stannite-type Cu2CdSiTe4, temperature: 600, bands: hse06, carriers: electrons, doping: 19
functional: strained cells' stresses (r2SCAN)
longitudinal elastic stiffness given to AMSET: 85 GPa

sodium hydride (NaH) (space group F-43m, cubic)
functional: HSE06
theoretical Eg^dir: 5.38 eV

In3Rh4Sb3Te6 (space group R3, rhombohedral)
functional: r2SCAN+rVV10
K0: 84 GPa

CaThV2O8 (space group I-4, tetragonal), temperature: 300, mass of: Ca, mass: 232.0
functional: Boltzmann equation in r2SCAN+U, with Ca's mass set to 232
average lattice thermal conductivity at 300 K (BTE, r2SCAN+U) with the atomic mass of one element changed: 3.63 W m-1 K-1
largest eigenvalue of the κl tensor at 300 K (Peierls–Boltzmann equation, r2SCAN+U, mass of one species rescaled): 3.94 W m-1 K-1
κ_lat along the lowest-conductivity axis (T = 300 K, BTE, r²SCAN+U, mass of one atomic species changed): 3.02 W m-1 K-1
r²SCAN+U Boltzmann-transport phonon thermal conductivity anisotropy factor (maximum/minimum) at 300 K with one element's atomic mass altered: 1.30
isotopically pure κ_lat at 300 K (orientational average, phonon BTE, r²SCAN+U, mass substitution on one element): 3.65 W m-1 K-1
mean phonon Γ/ω at 300 K (r2SCAN+U BTE, atomic mass of one species altered): 2.12 %